First-principles data

a CuInP2S6-type monolayer of CuYP2Se6 (uniform polarization reversal at fixed lattice) was studied in LDA (remark: not checked against measurements), where its ferroelectric switching barrier equals 9.7 meV per 10-atom cell.